Simulation summary

Formula & System & Method & Remark & Result \\
\hline
otherwise H-saturated Si(110) & reaction SiH2Cl2(g) → SiH2Cl* + Cl* (dissociative adsorption) at two bonded surface atoms (bare Si and bare Si), surface cell area 1.25 nm² & r2SCAN+rVV10 & not checked against measurements & energy of adsorption before reaction, with negative values for bound states -0.39 eV; reaction energy ΔE, separated reactants → product -2.28 eV \\
α-cristobalite SiO2(101) slab terminated by 4.9 single Si–OH groups per nm² of surface & etch step (*O)3Si(NH2) + HF(g) → (*O)3SiF + NH3(g) (HF replacing NH2), 1.63 nm² supercell & HSE06-D3(BJ)//r2SCAN+rVV10 & not checked against measurements & energy change on adsorption of the intact reactant (negative if bound) -0.80 eV; energy of the separated products relative to the separated reactants -0.64 eV; reaction energy before product desorption (relative to isolated reactants) -0.94 eV; desorption energy of the gas-phase product 0.29 eV \\